Computed values

[HSEsol+SOC] Hf₂TaNbGe₂ (Immm, no. 71), +3% shear strain between [001] and [010]: theoretical energy gap = 0.00 eV
[r2SCANh] CaO2 (C2/c), -3% biaxial strain in the (001) plane: theoretical minimum direct band gap = 4.686 eV
[HISS] Rb₂PBr₅ (I4mm, no. 107): theoretical energy gap = 3.54 eV
[HSE06] HfFe₂Pd₉ (P3̄m1, no. 164) (remark: not the ground state): ΔE_f = -0.58 eV atom⁻¹
[PET-OMAD-S (machine-learned potential)] CsNa₂LaCl₆ (R3, no. 146): elastic stiffness constant C44 = 7.93 GPa, VRH Poisson's ratio = 0.307, longitudinal wave velocity of the polycrystalline aggregate = 2.859 km/s, transverse wave speed c_T in a polycrystalline solid = 1.508 km/s, Debye temperature Θ_D from the average sound velocity = 161.8 K
[rVV10] MoTaS₂Se₂ (P6̄m2, no. 187): cell volume per atom = 20.6 Å³/atom
[r2SCAN] Ba₂SrCaSe₄ (P2/m, no. 10): ΔE_f = -2.34 eV atom⁻¹
[PBEsol] Cu2CdSnS2Se2 (C2), +1.5% biaxial strain in the (001) plane (remark: without LO-TO splitting): top zone-centre optical mode = 309 1/cm
[HSE06] LuCoPO (P4/nmm, no. 129), +1.5% biaxial strain in the (001) plane: net spin moment = 0.16 μB per atom
[PBEsol] NaYO₂ (P6₃/mmc, no. 194), -1% uniaxial strain along [11-20]: static dielectric constant κ = 14.7
[HISS] TaN (P-62m), at 6 GPa: electronic density of states near the Fermi level (within about 0.2 eV) = 0.058 states/eV per atom
[HSE06] Ag₂B₂TeS₂Se (C2, no. 5), +1.2% biaxial strain in the (001) plane: theoretical energy gap = 2.00 eV